DFT results

baddeleyite-type hafnium dioxide, calcium at the hafnium position adjacent to tungsten at the hafnium position
functional: HSE06
metastable transition level above valence band (+1/0): 0.52 eV
metastable transition level below conduction band (+1/0): 5.17 eV

monoclinic zirconium oxide in P2$_{1}$/c, No. 14, calcium at the zirconium position adjacent to fluorine at the oxygen position
functional: r2SCAN
remark: the host may rearrange around Ca_Zr–F_O(+1)
metastable transition level above valence band (+1/0): 0.63 eV